We ran RPA on RPBE's orbitals, for r2SCAN+rVV10's lowest face on Th2CAs in R-3m, rhombohedral and found that its RPA surface energy is 1.16 J/m^2.
We ran r2SCAN+rVV10 on RhLi2Sb in F-43m, cubic and found that its E_f is -0.58 eV per atom.
When In2PdRh in Fm-3m, cubic is calculated with r2SCAN+rVV10, the E_f is -0.53 eV per atom.
We ran r²SCAN on the (021) surface of Pd5Pb3 in Pmma and found that its workfunction is 4.25 eV.